Calculated properties

Within MACE-MPA-0 (machine-learned potential), Al4P2AsSb in R3m is found to have a softest optical mode frequency at q = 0 (negative if unstable) of 53.86 cm⁻¹. La₃YO₄Cl₄ in I4mm, no. 107 was studied in MACE-MPA-0 (machine-learned potential), where its softest optical mode frequency at q = 0 (negative if unstable) equals 48.83 cm⁻¹.